First-principles data

With an optimally tuned hybrid (PBE-based), we obtain for double perovskite InNaCs$_2$F$_6$ an optimally tuned α$_{SR}$ of 40.6 % and a Wannier function spread (tuning orbital) of 4.76 Å². Calculations on Ga$_2$Cd$_2$O$_5$ in R3m with an optimally tuned hybrid (PBE-based) yield an optimally tuned α$_{SR}$ of 26.4 % and a Wannier function spread (tuning orbital) of 0.97 Å². Calculations on ZnMo2O7 in P21 with an optimally tuned hybrid (PBE-based) yield an optimally tuned α$_{SR}$ of 23.5 % and a Wannier function spread (tuning orbital) of 1.04 Å². Calculations on Cd4TeSe3 in P-43m with an optimally tuned hybrid (PBE-based) yield an optimally tuned α$_{SR}$ of 32.8 % and a Wannier function spread (tuning orbital) of 3.01 Å². Calculations on orthorhombic perovskite sodium antimonate with an optimally tuned hybrid (PBE-based) yield an optimally tuned α$_{SR}$ of 27.0 % and a Wannier function spread (tuning orbital) of 0.86 Å². With an optimally tuned hybrid (PBE-based), we obtain for Sn$_2$MgO$_5$ in Cmcm an optimally tuned α$_{SR}$ of 28.4 % and a Wannier function spread (tuning orbital) of 0.91 Å². Calculations on In$_2$Cu$_2$SeS$_3$ in C2 with an optimally tuned hybrid (PBE-based) yield an optimally tuned α$_{SR}$ of 25.2 % and a Wannier function spread (tuning orbital) of 4.49 Å². With an optimally tuned hybrid (PBE-based), we obtain for SnCdTl$_2$Te$_4$ in I-42m an optimally tuned α$_{SR}$ of 25.2 % and a Wannier function spread (tuning orbital) of 5.07 Å². Calculations on Al$_2$YN$_3$ in Cmc2$_1$ with an optimally tuned hybrid (PBE-based) yield an optimally tuned α$_{SR}$ of 25.1 % and a Wannier function spread (tuning orbital) of 1.71 Å². With an optimally tuned hybrid (PBE-based), we obtain for chalcopyrite CuGaTe2 in I-42d an optimally tuned α$_{SR}$ of 27.7 % and a Wannier function spread (tuning orbital) of 6.95 Å². With an optimally tuned hybrid (PBE-based), we obtain for ZrY$_2$O$_5$ in Cmc2$_1$ an optimally tuned α$_{SR}$ of 27.6 % and a Wannier function spread (tuning orbital) of 1.20 Å². Calculations on ZrSnO4 in Cmmm with an optimally tuned hybrid (PBE-based) yield an optimally tuned α$_{SR}$ of 25.2 % and a Wannier function spread (tuning orbital) of 0.95 Å². With an optimally tuned hybrid (PBE-based), we obtain for V$_2$Nb$_2$BaO$_{11}$ in R-3m an optimally tuned α$_{SR}$ of 21.2 % and a Wannier function spread (tuning orbital) of 1.21 Å². Calculations on ZrLi$_2$TeO$_6$ in R3 with an optimally tuned hybrid (PBE-based) yield an optimally tuned α$_{SR}$ of 26.4 % and a Wannier function spread (tuning orbital) of 1.40 Å². Calculations on CuK$_2$P in Cmcm with an optimally tuned hybrid (PBE-based) yield an optimally tuned α$_{SR}$ of 24.2 % and a Wannier function spread (tuning orbital) of 3.60 Å². Calculations on MgCa$_3$Te$_4$ in Cmmm with an optimally tuned hybrid (PBE-based) yield an optimally tuned α$_{SR}$ of 39.2 % and a Wannier function spread (tuning orbital) of 2.96 Å². Calculations on double perovskite calcium magnesium tungstate with an optimally tuned hybrid (PBE-based) yield an optimally tuned α$_{SR}$ of 25.6 % and a Wannier function spread (tuning orbital) of 1.15 Å². With an optimally tuned hybrid (PBE-based), we obtain for Zn2SiSe4 in I-4 an optimally tuned α$_{SR}$ of 32.9 % and a Wannier function spread (tuning orbital) of 2.85 Å². With an optimally tuned hybrid (PBE-based), we obtain for Na2Sb4O11 in R-3c an optimally tuned α$_{SR}$ of 25.3 % and a Wannier function spread (tuning orbital) of 0.86 Å². With an optimally tuned hybrid (PBE-based), we obtain for Ag2HgSI2 in Cmc21 an optimally tuned α$_{SR}$ of 40.1 % and a Wannier function spread (tuning orbital) of 2.84 Å². Calculations on Mg$_2$BaSb$_2$ in P-3m1 with an optimally tuned hybrid (PBE-based) yield an optimally tuned α$_{SR}$ of 31.3 % and a Wannier function spread (tuning orbital) of 4.25 Å². With an optimally tuned hybrid (PBE-based), we obtain for Zn$_3$CdSe$_4$ in P-43m an optimally tuned α$_{SR}$ of 33.3 % and a Wannier function spread (tuning orbital) of 2.93 Å². With an optimally tuned hybrid (PBE-based), we obtain for Bi$_2$Sr$_2$O$_2$Te$_3$ in C2/m an optimally tuned α$_{SR}$ of 26.9 % and a Wannier function spread (tuning orbital) of 3.56 Å². With an optimally tuned hybrid (PBE-based), we obtain for AgNa$_2$P in Cmcm an optimally tuned α$_{SR}$ of 24.1 % and a Wannier function spread (tuning orbital) of 3.26 Å².